Computed values

Formula & Symmetry & Method & Result \\
\hline
HfTi$_2$Ag & P4/mmm & r²SCAN & volume per atom 19 Å^3/atom \\
Ti$_3$RuPd$_4$ & P4/mmm & r²SCAN & Ti 3d orbital occupancy per atom 2.7; centre of gravity of the occupied Ti 3d states with respect to the Fermi energy -2.50 eV; Ru 4d orbital occupancy per atom 7.4; centre of gravity of the occupied Ru 4d states with respect to the Fermi energy -2.82 eV; Pd 4d orbital occupancy per atom 9.2; centre of gravity of the occupied Pd 4d states with respect to the Fermi energy -3.48 eV \\